Simulation summary

compound & space group & system & method & remark & result \\
\hline
4H-SiC & - & pair made of the C self-interstitial and the C self-interstitial, 4H polytype, charge +2, Cs symmetry, local vibrational mode: the 4th highest of 4, in a phonon gap & r2SCAN & its lab check passed, but had no case like this & wave number within the harmonic approximation 696 cm^-1; harmonic wavenumber for ¹²C → ¹³C isotopic substitution at both C sites of the defect 692 cm^-1; harmonic frequency with one ¹²C atom 1.36 Å from the defect's C replaced by ¹³C 684 cm^-1 \\
InGaZnO4 & P2/m & pair made of a Zn-on-Ga antisite and a N-for-O substitution, Ga and Zn ordered in rows, charge +3, C1 symmetry, atom: the defect's N, with 2 O and 1 In as neighbours & r2SCAN & - & highest single-atom vibrational wavenumber with all other atoms frozen 902 cm^-1; Einstein-oscillator wavenumber ν̃_E for one atom vibrating along its second-stiffest axis in an otherwise rigid lattice 727 cm^-1; Einstein wavenumber along the softest principal axis (all other atoms fixed) 341 cm^-1 \\
gaseous [ZnCl2]2 & - & name: zinc dichloride dimer & PBE0-D3(BJ)//ωB97X-D3(BJ) & - & first vertical ionization energy 10.65 eV \\
reaction in which HO2⁻ in water oxidizes the silicon–silicon bond of the Si model cluster Si(SiH3)2F-SiH3 & - & microsolvated by 3 additional H2O, c(etchant) = 1 mol/L, oxidation in multiple steps & r2SCAN-D4/SMD//B3LYP-D4 & this method missed its lab check; rough, as its top isn't a saddle & Gibbs free energy barrier at 25 °C (largest rise from the reactants or any preceding minimum, including off-path minima) 26.6 kJ/mol; log₁₀(k_TST/s⁻¹) per bond (25 °C, [etchant] = 1 M) 8.1 \\